1. asymmetric Σ75 CSL boundary (3 -4 0)/(2 -11 10) (52.2°) with Cl solute atoms in BCC W, lowest arrangement found, 2.66 solute atoms per nm²: GGA-PBEsol (remark: not checked against measurements; the solute changed the boundary's structure) segregation energy from its most stable site in bulk W (negative if bound) (mean per solute atom) -3.36 eV